Crystal	Symmetry	System	Functional	Remark	Result	lab value
U2Co3Si	P63/mmc	(10-10) surface, 13.1 Å film	rVV10	doubtful: it includes the strain energy of another functional's geometry	γ_surf 2.34 J/m2	-
TiMo₃Ga₂C₂	No. 156	tungsten replacing molybdenum (site 2 of 3), 1/12 substitution	HSE06	-	near-Fermi-level density of states (DOS, window half-width ≈ 0.4 eV) 0.343 states/eV per atom	-
Ca₄BiTe₂Br	No. 139	(100) slab, 12.5 Å thick film	PBEsol	-	IP 4.13 eV	-
wurtzite CdSe	-	titanium replacing cadmium, 5.56% Ti substitution	PBEsol	doubtful: the moment doesn't fit the electron count, so bands are partly filled on this k-mesh	calculated widest DOS gap near the Fermi level E_F 0.730 eV; calculated energy separation between the highest filled and lowest empty states 0.000 eV	undoped CdSe (hexagonal, P63mc): band gap 1.74 eV
NbCo₉Al₂	No. 123	neutral cobalt monovacancy (site 3 of 4), 48 atoms per supercell	r2SCAN	-	near-Fermi-level density of states (DOS, window half-width ≈ 0.4 eV) 0.795 states/eV per atom; degree of spin polarisation around E_F -66.68 %; M_tot per cell 40.34 μ_B; maximum local spin moment 1.776 μ_B	-
Sc₄C₂SbTe	No. 187	-	PET-MAD-S 1.6 (machine-learned potential)	-	average volume per atom 18.1 Å3/atom	-
InSbSe	-	sheet	HSEsol	-	calculated widest DOS gap near the Fermi level E_F 1.937 eV; calculated energy separation between the highest filled and lowest empty states 1.937 eV	-
YSc3C2S2	P3m1	neutral S vacancy (next to 6 Sc), 32-atom cell, from the pure elements	r²SCAN+SOC	doubtful: it includes the strain energy of another functional's geometry	formation enthalpy 4.65 eV	-
Ga₈RhSe₇	No. 6	middle dopant pair	WC	doubtful: it includes the strain energy of another functional's geometry	defect pairing energy (negative when pairing is favourable) -0.105 eV	-
Ti₂Ni₉Zn	No. 123	neutral nickel monovacancy (site 2 of 4), 48 atoms per supercell	r2SCAN	-	mean radial shift ⟨Δr⟩ of the defect's first neighbours (negative if inward) -0.020 angstrom; max. displacement of host atoms 0.068 angstrom	-
BaZrO3	R-3	-	r2SCAN	-	formation energy -3.53 eV per atom	BaZrO3 (Pm-3m): formation enthalpy -1779.5 kJ/mol (298 K)
Mg₃Zn₂Sn	No. 123	neutral zinc monovacancy, 54-site supercell, all Δμ = 0 relative to the elemental phases	PET-MAD-S 1.6 (machine-learned potential)	-	formation enthalpy 0.21 eV	-
RbCaF₃	No. 127	(101) slab, 14.5 Å thick film	r²SCAN+D3(BJ)-ATM	-	conduction band minimum below the vacuum level 1.51 eV	-
Li₂CaMgCl₆	No. 146	copper replacing calcium, 1/4 substitution	LDA	doubtful: it includes the strain energy of another functional's geometry	ΔE_sub 6.80 eV	-
Ba₂SrMg	No. 99	neutral barium monovacancy (12-fold site), 32 atoms per supercell	mBEEF	-	near-Fermi-level density of states (DOS, window half-width ≈ 0.4 eV) 1.277 states/eV per atom	-
In₂S₂Se	-	neutral sulfur monovacancy in a sheet, 35 atoms per supercell	r²SCAN+SOC	-	calculated widest DOS gap near the Fermi level E_F 1.023 eV; calculated energy separation between the highest filled and lowest empty states 0.000 eV	-